Simulation summary

| Crystal | System | Theory | Remark | Result |
|---|---|---|---|---|
| dissociation of adsorbed O₂ into 2 O adatoms on Rh(111) with CO preadsorbed at 9.9 nm⁻² | surface cell area 1.01 nm² | rev-vdW-DF2 | this method missed its lab check on clean surfaces' barriers | activation energy from the adsorbed reactant 0.18 eV; activation barrier for the back reaction starting from separately adsorbed products 2.36 eV; ΔEa,app (covered − clean), with gas-phase reference states 0.75 eV |
| reaction Ir(C2H4)2(Cp)* → Ir(cyclo[CCHCHCHCH])(C2H4)2* + H* on Ir(211) | - | RPBE//rev-vdW-DF2 | an adsorbate's ring lies on the surface, and has nearly left its metal; the barrier may be far too high, as the path may not begin at the reactant's lowest pose; it probably has a faster way to split | activation energy from the adsorbed reactant 1.41 eV |
| the reaction Mo(N(CH3)2)4* → Mo(CH3NCH2)(N(CH3)2)3* + H* on Mo(321) precovered with 3.0 N(CH3)2 per nm² | 1.67 nm² cell | RPBE//rev-vdW-DF2 | the reactant is unbound in this method, so this means little | activation energy from the adsorbed reactant 0.54 eV |
| dissociation of adsorbed CH₃CH₂I into adsorbed CH₃CHI and H on O-precovered Ru(0001) (9.8 O atoms per nm²) | surface cell area 1.02 nm² | optB88-vdW//rev-vdW-DF2 | the same calculation in rev-vdW-DF2 missed its lab check on clean surfaces' barriers; the layer rearranges into a higher form than its reference, and a lower one may exist | activation energy from the adsorbed reactant 1.47 eV; activation barrier for the back reaction starting from separately adsorbed products 0.75 eV |
| the reaction Al(Me-amd)Cl* → Al(Me-amd)* + Cl* on Al/Ru-terminated RuAl(110) | Me-amd: N,N'-dimethylacetamidinate | r²SCAN+rVV10//rev-vdW-DF2 | the same calculation in rev-vdW-DF2 missed its lab check; the slab's lower magnetic state isn't used | activation energy from the adsorbed reactant 0.17 eV |